At the r²SCAN+rVV10 level, the (100) surface of Cd2Hg2ZnSe5 in I-4m2 (8.5-Å-thick slab) shows a calculated energy band gap of 1.15 eV.
According to HSE06+D3, SbAsTe3 in C2/m has a calculated energy band gap of 0.45 eV.